Calculated properties

We ran HSEsol on Ti$_{5}$Cr$_{4}$GeO$_{18}$ [P-1] and found that its largest atomic moment is 2.40 μB, its magnetisation is 0.00 T and its lead of parallel spins over the best other order is -16 meV per magnetic atom. We ran r2SCAN on Be3CoS4 [I-42m] and found that its largest atomic moment is 2.30 μB, its magnetisation is 0.00 T and its lead of parallel spins over the best other order is -23 meV per magnetic atom.